Q: What does r²SCAN give for Ni<sub>4</sub>ZrB (space group P6/mmm, hexagonal)?
A: The real dielectric function ε<sub>1</sub>(633 nm) is -7.8 and the ε<sub>2</sub> at 633 nm is 23.

Q: What does r²SCAN give for Ga<sub>3</sub>Mg (space group Pmm2, orthorhombic)?
A: The real dielectric function ε<sub>1</sub>(633 nm) is -45 and the ε<sub>2</sub> at 633 nm is 23.

Task: estimate the r²SCAN+rVV10 result for PdLa<sub>2</sub>Te (space group Cmcm, orthorhombic).
Answer: real dielectric function ε<sub>1</sub>(633 nm) 4.0 and ε<sub>2</sub> at 633 nm 8.4

Q: What does r²SCAN+rVV10 give for RhCaSb<sub>2</sub> (space group R3m, rhombohedral)?
A: The real dielectric function ε<sub>1</sub>(633 nm) is 1.7 and the ε<sub>2</sub> at 633 nm is 14.